Simulation summary

Compound, Space group, Functional, Remark, Energy of mixing from Bi6O8S and Sb6O8S in the R-3 structure [meV/atom]
Bi2Sb4O8S, P-1, SevenNet-0 (machine-learned potential), doubtful: the cell and its end members may not have kept one structure, -18.27